ScIr6Si4 (#187), neutral vacant iridium site (4-fold site), 33-atom cell, from the pure elements by vdW-DF-cx (remark: doubtful: it includes the strain energy of another functional's geometry) => E_form 1.7 eV
Mo4InGeC2 (11-20) (#187), 4.7 Å film by PET-OMat-S (machine-learned potential) => E_surf 2.0 J/m^2